{"formula": "SnO", "case": "two-dimensional structure", "xc": "DFT-LDA", "formation energy [eV per atom]": -1.38}
{"formula": "ThGa2C", "sg": "R-3m", "xc": "DFT (r2SCAN)", "formation energy [eV per atom]": 0.02}
{"formula": "SnGe4Te5", "sg": "I4/mmm", "xc": "MACE-MPA-0 (machine-learned potential)", "formation energy [eV per atom]": -0.13}
{"formula": "Ta3Nb2N5", "sg": "Cm", "xc": "DFT (PBEsol)", "formation energy [eV per atom]": -1.37}
{"formula": "PtPdSi", "sg": "Amm2", "xc": "DFT-LDA", "remark": "doubtful: it includes the strain energy of another functional's geometry", "formation energy [eV per atom]": -0.73}
{"formula": "ScIn2Fe3O9", "sg": "Cmc21", "xc": "PBE+U", "formation energy [eV per atom]": -2.15}
{"formula": "FePtNi2", "sg": "Pmm2", "xc": "DFT (PBE)", "remark": "doubtful: it includes the strain energy of another functional's geometry", "formation energy [eV per atom]": -0.11}
{"formula": "InGa2AlO6", "sg": "Cm", "xc": "PBE+D3(BJ)", "remark": "doubtful: it includes the strain energy of another functional's geometry", "formation energy [eV per atom]": -2.06}
{"formula": "tetrataenite (NiFe)", "xc": "DFT (PBEsol)", "formation energy [eV per atom]": -0.06}
{"formula": "K2ZnF2Cl2", "sg": "I4/mmm", "xc": "DFT (PBEsol)", "formation energy [eV per atom]": -2.05}
{"formula": "Co2Pt2GeSi3", "sg": "Pm", "xc": "PET-OMat-S (machine-learned potential)", "formation energy [eV per atom]": -0.54}
{"formula": "Mg3CO", "sg": "Cmme", "xc": "DFT (PBE)", "formation energy [eV per atom]": -0.44}
{"formula": "Ag2In", "sg": "R-3m", "xc": "RPBE", "remark": "doubtful: it includes the strain energy of another functional's geometry", "formation energy [eV per atom]": 0.10}
{"formula": "Nb2CN", "sg": "P-3m1", "case": "8% unlike-species pairs, P-3m1 ordering", "xc": "PW91", "remark": "doubtful: it includes the strain energy of another functional's geometry", "formation energy [eV per atom]": -0.96}
{"formula": "GaAl2N2As", "sg": "I-4m2", "xc": "PET-OMAD-S (machine-learned potential)", "formation energy [eV per atom]": -0.59}
{"formula": "HfTi3Si4", "sg": "Pm", "xc": "DFT (r2SCAN)", "remark": "doubtful: it includes the strain energy of another functional's geometry", "formation energy [eV per atom]": -0.79}
{"formula": "NiNb2Se6", "sg": "P42/mnm", "xc": "PET-OMat-S (machine-learned potential)", "formation energy [eV per atom]": -0.46}
{"formula": "GaAlB2P4", "sg": "Pmm2", "xc": "SevenNet-l3i5 (machine-learned potential)", "formation energy [eV per atom]": 0.22}
{"formula": "NbWP2Cl2", "sg": "P-6m2", "xc": "PET-OMat-S (machine-learned potential)", "remark": "doubtful: it includes the strain energy of another functional's geometry", "formation energy [eV per atom]": -0.04}
{"formula": "BaSnO3", "sg": "Imma", "xc": "DFT (r2SCAN)", "remark": "doubtful: it includes the strain energy of another functional's geometry", "formation energy [eV per atom]": -2.53}
{"formula": "VNbC2", "sg": "P-6m2", "xc": "DFT (PBEsol)", "formation energy [eV per atom]": -0.49}
{"formula": "YNbO4", "sg": "P-4m2", "xc": "DFT (PBE)", "formation energy [eV per atom]": -2.95}
{"formula": "GeBiSbTe4", "sg": "I-4m2", "xc": "DFT (PBE)", "formation energy [eV per atom]": -0.03}
{"formula": "cubic PbHfO3", "xc": "vdW-DF-C09", "formation energy [eV per atom]": -2.77}
{"formula": "ZrNbO4", "sg": "P21", "xc": "DFT-LDA", "formation energy [eV per atom]": -3.40}
{"formula": "Zn2SSe", "sg": "R3m", "xc": "PET-OMat-S (machine-learned potential)", "formation energy [eV per atom]": -0.75}
{"formula": "WMoO6", "sg": "P4/n", "xc": "DFT (PBE)", "formation energy [eV per atom]": -2.04}
{"formula": "B6N5P", "sg": "P-6m2", "xc": "PET-OMat-S+D3(BJ) (machine-learned potential)", "formation energy [eV per atom]": -0.55}
{"formula": "NiMnSSe", "sg": "R3m", "xc": "PET-OMat-S (machine-learned potential)", "formation energy [eV per atom]": -0.31}
{"formula": "Zn3SSe2", "sg": "I-4m2", "xc": "DFT (PBEsol)", "formation energy [eV per atom]": -0.71}
{"formula": "Nb2S3Te", "sg": "Pmn21", "xc": "r2SCAN+D3(BJ)", "formation energy [eV per atom]": -1.09}
{"formula": "MgY2Ge2", "sg": "P4/mbm", "xc": "DFT (PBEsol)", "formation energy [eV per atom]": -0.86}